DFT results

We ran DFT-PBEsol on a lone Ta ad-atom on Pd(100) (remark: the adatom is metastable, as it's lower once it enters or rearranges the surface) and found that its energy change on swapping places with a surface atom is -1.439 eV.